At the DFT (r2SCAN) level, CaLaAg$_4$ (Imm2) shows a reflectance (450 nm) of 49 %, a reflectance (550 nm) of 61 %, a reflectance (633 nm) of 65 % and a reflectance (650 nm) of 66 %.

According to DFT (r2SCAN), Hf$_3$Rh$_2$PdGaAl$_2$ (Amm2) has a reflectance (450 nm) of 52 %, a reflectance (550 nm) of 52 %, a reflectance (633 nm) of 54 % and a reflectance (650 nm) of 53 %.

According to DFT (r2SCAN), ScZr$_3$P$_4$ (P2/c) has a reflectance (450 nm) of 38 %, a reflectance (550 nm) of 35 %, a reflectance (633 nm) of 34 % and a reflectance (650 nm) of 35 %.

According to DFT (r2SCAN), Hf$_3$NiPd$_2$GaAl$_2$ (Amm2) has a reflectance (450 nm) of 52 %, a reflectance (550 nm) of 55 %, a reflectance (633 nm) of 56 % and a reflectance (650 nm) of 56 %.

According to DFT (r2SCAN), Zr$_{12}$TiIn$_3$ (P4/mmm) has a reflectance (450 nm) of 55 %, a reflectance (550 nm) of 57 %, a reflectance (633 nm) of 59 % and a reflectance (650 nm) of 60 %.

At the DFT (r2SCAN) level, Mg$_2$Cu$_3$Ge$_2$ (C2/m) shows a reflectance (450 nm) of 57 %, a reflectance (550 nm) of 61 %, a reflectance (633 nm) of 64 % and a reflectance (650 nm) of 64 %.

At the DFT (r2SCAN) level, Zr6BiSb (Pm-3) shows a reflectance (450 nm) of 46 %, a reflectance (550 nm) of 57 %, a reflectance (633 nm) of 57 % and a reflectance (650 nm) of 57 %.

At the DFT (r2SCAN) level, Mg$_4$Cu$_3$Ag (P4/mmm) shows a reflectance (450 nm) of 82 %, a reflectance (550 nm) of 82 %, a reflectance (633 nm) of 73 % and a reflectance (650 nm) of 71 %.

At the DFT (r2SCAN) level, Y$_6$Mg$_5$Zn (Cmmm) shows a reflectance (450 nm) of 53 %, a reflectance (550 nm) of 52 %, a reflectance (633 nm) of 55 % and a reflectance (650 nm) of 55 %.

According to DFT (r2SCAN), La$_2$Ir$_2$Sn (C2/c) has a reflectance (450 nm) of 47 %, a reflectance (550 nm) of 49 %, a reflectance (633 nm) of 50 % and a reflectance (650 nm) of 50 %.

At the r²SCAN+rVV10 level, PbSe$_2$ (I4/mcm) shows a reflectance (450 nm) of 41 %, a reflectance (550 nm) of 39 %, a reflectance (633 nm) of 38 % and a reflectance (650 nm) of 38 %.

At the DFT (r2SCAN) level, BaPd$_2$Si$_2$ (C2/m) shows a reflectance (450 nm) of 40 %, a reflectance (550 nm) of 45 %, a reflectance (633 nm) of 49 % and a reflectance (650 nm) of 49 %.

At the r²SCAN+rVV10 level, RuSe (P4/nmm) shows a reflectance (450 nm) of 48 %, a reflectance (550 nm) of 45 %, a reflectance (633 nm) of 45 % and a reflectance (650 nm) of 44 %.

At the DFT (r2SCAN) level, Sc$_3$Mg$_3$Rh$_2$ (P$\bar{6}$2m) shows a reflectance (450 nm) of 50 %, a reflectance (550 nm) of 56 %, a reflectance (633 nm) of 59 % and a reflectance (650 nm) of 60 %.

At the DFT (r2SCAN) level, Cr$_3$Ni$_5$ (Cmmm) shows a reflectance (450 nm) of 63 %, a reflectance (550 nm) of 62 %, a reflectance (633 nm) of 56 % and a reflectance (650 nm) of 55 %.

At the DFT (r2SCAN) level, Pd$_5$Bi$_2$Se$_2$ (C2/m) shows a reflectance (450 nm) of 54 %, a reflectance (550 nm) of 57 %, a reflectance (633 nm) of 58 % and a reflectance (650 nm) of 58 %.